First-principles data

MoNbS4 (R3m, rhombohedral), +1.5% shear strain between [11-20] and [1-100]
functional: HSE06+D3(BJ)
N(E) within ~0.2 eV of E_F: 0.328 states/eV per atom
elastic strain energy: 0.895 meV atom⁻¹
shear stress component: 1.203 GPa

HgCaPH (R-3m, rhombohedral)
functional: HSE12
calculated E_g^dir: 1.705 eV
directionally averaged hole effective mass (harmonic mean): 0.170 m_0

ZnCo2Lu3 (P4/mmm, tetragonal)
functional: r2SCAN
second-order elastic constant C13: 54.01 GPa
second-order elastic constant C33: 124.9 GPa
second-order elastic constant C44: 55.13 GPa
maximum atom-resolved spin moment: 1.240 μB
Voigt-Reuss-Hill Poisson ratio ν_VRH: 0.243
speed of sound (longitudinal, polycrystalline): 3.776 km/s

CdCu2GeS2Te2 (Fmm2, orthorhombic), +1.5% uniaxial strain along [001]
functional: HSE06
a-axis lattice constant: 8.176 Å
lattice constant b: 8.327 Å
c lattice constant: 11.46 Å
density: 5.376 g/cm^3
average distance from each atom to its closest neighbor: 2.418 Å
minimum distance from Cd to its nearest neighbors: 2.634 Å

Al3SbO7 (R3m, rhombohedral), on the lattice of Al3PO7
functional: PBEsol+D3(BJ)
calculated E_g^dir: 1.379 eV

RuO4 (C2/c)
functional: r²SCAN+D3(BJ)
volume: 14.5 A^3/atom

chalcopyrite zinc germanium arsenide, +2.4% uniaxial strain along [100]
functional: HSE06
calculated E_g: 0.91 eV
experiment: unstrained ZnGeAs2 (chalcopyrite, I-42d): band gap = 1.15 eV (300 K)

MgTiCl6 (R-3)
functional: SevenNet-l3i5 (machine-learned potential)
second-order elastic constant C44: 21.07 GPa
Voigt-Reuss-Hill Poisson ratio ν_VRH: 0.170
speed of sound (longitudinal, polycrystalline): 4.092 km/s
polycrystalline transverse sound velocity: 2.581 km/s
Debye temperature (elastic): 295.0 K